C5H4F2OS2 in C2/c, (100)-plane biaxial strain: +1% by r2SCAN+rVV10 -> electron effective mass 2.77 mₑ
NiIn4 in Im-3m by TPSS -> E_form 0.03 eV per atom
Bi4Te3 in R-3m, fixed Bi4Se3 cell by r2SCAN+D3(BJ) -> mean nearest-neighbour distance 3.022 Å, avg. 1NN shell distance (Te site) 3.082 Å
MgHfZn in P4/nmm by r2SCAN+rVV10 -> N(E) within ~0.2 eV of EF 0.469 states/eV per atom
Ti5Ni3 in P4/mmm by SevenNet-0 (machine-learned potential) -> E_form -0.36 eV per atom
Al7P6Sb in Cm, +0.75% strain applied along the [010] axis by HSE -> calculated min. direct gap 1.271 eV
Fe4CoAl2 in R-3m by PBEsol+DMFT -> maximum PM-phase persistent d-shell moment 1.844 μ_B, maximum instantaneous local moment of a d shell 2.345 μ_B
CaHfN2O8 in P-3 by GGA-PBEsol -> mean atomic volume 10.8 Å³/atom
alpha-NaHg, pressure: 4 GPa by optB88-vdW -> calculated band gap Eg 0.00 eV
SO2 in Fm-3m by HSE06+D3(BJ) -> calculated band gap Eg 0.66 eV
Pt3AgCu4 in Pmm2, -2% strain applied along the [010] axis by r2SCAN+D3(BJ)-ATM -> mean atomic volume 13.6 Å³/atom
CoNiAgCu in Pmm2, +0.5% strain applied along the [001] axis by GGA-PBEsol (remark: doubtful: differences from other cells or methods may come from unequal k-meshes, smearings or other settings) -> magnetocrystalline anisotropy energy (MAE, easy axis positive) 0.062 meV atom⁻¹, MAE per unit volume (positive for easy-axis anisotropy) 0.807 MJ/m³
NbVIr10 in C2/m, on the lattice of ZrNbIr10 by r²SCAN -> mean nearest-neighbour distance 2.708 Å, mean distance between the vanadium site and the 12 closest atoms 2.734 Å
KHgN3O6 in R3 by BEEF-vdW -> mean atomic volume 16.0 Å³/atom
pyrochlore Bi2Sn2O7 in Fd-3m, +2% uniaxial strain along [110], other dimensions held by GGA-PBEsol -> median optical transition energy 5.769 eV, strain energy 3.922 meV atom⁻¹, uniaxial stress σ (positive in tension) 4.997 GPa
Ir2SnPb7 in Cm, (001)-plane biaxial strain: +1.5% by GGA-PBEsol -> N(E) within ~0.2 eV of EF 0.466 states/eV per atom, strain energy 4.953 meV atom⁻¹, ⟨σ∥⟩ (tension positive) 1.999 GPa